DFT results

Q: What does PBE give for the CaNiGeH(100) surface [P4/nmm] (slab thickness = 7.9 Å) (remark: doubtful: it includes the strain energy of another functional's geometry)?
A: The surface energy is 0.93 J/m².

Task: estimate the PBEsol result for the F_O defect (site 2 of 6) in CuZnO₂ [P3m1] (1 out of 18).
Answer: density of states within about 0.4 eV of the Fermi level 0.618 states/eV per atom